At the LDA (VWN) level, monoclinic PtS4Ta in P2/m (at a pressure of 3 GPa) shows a DOS near E_F (about ±0.2 eV) of 0.568 states/eV per atom.
At the PBE0 level, BaCaTi2O6 in Fm-3m (+0.75% biaxial strain in the (111) plane) shows a calculated bandgap of 3.92 eV.
According to PBE, hexagonal AlGaO6Sc2 in P-6m2 (-1% (0001) biaxial strain) has a calculated bandgap of 3.48 eV.
According to PBEsol, trigonal Ga2GeSb2Te7 in P-3m1 has a calculated bandgap of 0.00 eV.